Computed values

crystal  case  functional  remark  ¹⁷O quadrupole coupling constant (C_Q) [MHz]
low-density amorphous InGaZnO₄ (5.53 g/cm³)  O atom (bonded to 2 Ga and 1 Zn; 2.56 Å from the defect) at an O vacancy holding two H (charge 0; as two H on metals; the missing O was bonded to 3 In and 1 Ga; nearest metals Ga at 1.9 Å, In at 2.3 Å, In at 2.4 Å, In at 2.8 Å and In at 3.6 Å)  HSE06 on r2SCAN geometries  such values missed their lab check; a learned potential made the glass; includes a lasting rearrangement of the glass  5.40